{"compound": "praseodymium mercury selenide (Pr4HgSe3)", "space_group": "I4/mmm, no. 139", "method": "r²SCAN+rVV10", "bulk modulus B0 [GPa]": 73}
{"compound": "dimagnesium silicate", "space_group": "Fd-3m, no. 227", "experiment": "bulk modulus = 184 GPa (γ (spinel))", "method": "r²SCAN", "bulk modulus B0 [GPa]": 192}
{"compound": "NiSb15Si16Te48", "space_group": "R3, no. 146", "method": "r²SCAN+rVV10", "bulk modulus B0 [GPa]": 26}
{"compound": "Cd3PCl3", "space_group": "P-3m1, no. 164", "method": "r²SCAN+rVV10", "bulk modulus B0 [GPa]": 42}
{"compound": "intermetallic HfNiRh2", "space_group": "P4/mmm, no. 123", "method": "r²SCAN", "bulk modulus B0 [GPa]": 215}
{"compound": "thallium gold oxide (TlAuO2)", "space_group": "R-3m, no. 166", "method": "GGA-PBEsol", "bulk modulus B0 [GPa]": 104}
{"compound": "tantalum iron nitride (Ta4Fe2N)", "space_group": "Fd-3m, no. 227", "method": "r²SCAN", "bulk modulus B0 [GPa]": 240}
{"compound": "intermetallic ScAuAl", "space_group": "P-62c, no. 190", "method": "r²SCAN", "bulk modulus B0 [GPa]": 113}
{"compound": "tantalum cobalt germanide (Ta4CoGe)", "space_group": "P4/mcc, no. 124", "method": "r²SCAN", "bulk modulus B0 [GPa]": 222}
{"compound": "sodium hafnium oxide (Na6Hf2O7)", "space_group": "P-1, no. 2", "method": "r²SCAN+rVV10", "bulk modulus B0 [GPa]": 88}
{"compound": "Sn2Cd2SbP3", "space_group": "C2, no. 5", "method": "r²SCAN+rVV10", "bulk modulus B0 [GPa]": 60}
{"compound": "intermetallic MnIr8", "space_group": "I4/mmm, no. 139", "method": "r²SCAN", "bulk modulus B0 [GPa]": 331}